We ran HSE06 on r²SCAN+rVV10 geometries on Pca2_1 ZrO2:Ge with 3.12% Ge on the cation sublattice and 3.12% uncompensated O vacancies on the O sublattice (cell relaxed to zero stress, single Zr31GeO62 SQS, all units switched together via the tetragonal structure) (remark: not checked against measurements) and found that its ΔE_sw (switching barrier) is 32.1 meV per formula unit.
When a vacancy on the hafnium sublattice in hafnon (HfSiO4) (charge +2, spin 1, about C2 symmetry, nucleus: Si with 4 O at 1.57 to 1.72 Å, 3.37 Å from the atom with the most spin, mean of 2 alike) is calculated with r²SCAN on HSE06 geometries (remark: the state is in doubt), the Voronoi atomic spin population ρ is 0.000 electrons.
When the gas-phase dissociative electron attachment e⁻ + SnCl2(CO) → SnCl(CO) + Cl⁻ is calculated with PBE0-D3(BJ)//ωB97X-D3(BJ) (remark: not checked against measurements), the thermochemical threshold E_th(0 K) is 0.24 eV.
When an In atom (bonded to 5 O; 3.21 Å from the defect) at interstitial H (charge -1; as a hydroxyl; nearest metals In at 2.6 Å, In at 2.7 Å, In at 3.0 Å, In at 3.2 Å and In at 3.2 Å) in amorphous In2O3 is calculated with r²SCAN (remark: such values missed their lab check, which had only other elements; a learned potential made the glass; it may ionize in a larger cell; metals trap two of the electrons, and in HSE06 such forms are almost never as stable as charge +1; includes a lasting rearrangement of the glass), the indium-115 quadrupolar coupling C_Q is 198 MHz and the quadrupolar asymmetry parameter η_Q is 0.19.